| Compound | Space group | Method | Remark | CBM effective mass [m₀] |
|---|---|---|---|---|
| monoclinic ordered CsK₀.₅Rb₀.₅PtC₂ | Cm, no. 8 | DFT (PBEsol) | doubtful | 0.32 |
| tetragonal CdPb₄Te₅ | I4/mmm, no. 139 | DFT (r2SCAN) | - | 0.17 |
| tetragonal WTa₂HfO₁₀ | P4mm, no. 99 | mBEEF | - | 1.00 |
| monoclinic Au₃AgBr₃I | Cm, no. 8 | DFT (PBEsol) | - | 0.72 |